Simulation summary

## single Sc atom on freestanding pristine monolayer PtS$_2$ in the 1T phase, adsorbed state, relaxed
r²SCAN+rVV10 results
remark: this method missed its lab check
magnitude of z relative to the sheet midplane: 1.55 angstrom